- aqueous [Pt(C₂H₃O₂)₂(H₂O)₂] complex, square planar, singlet, ligand bound by 2 carboxyl O; ligand, in any protonation state: acetate: ωB97M-V/SMD//B3LYP-D4 with no outer waters WBI(Pt–O_carboxyl) 0.42, Wiberg index of the platinum–water bond 0.36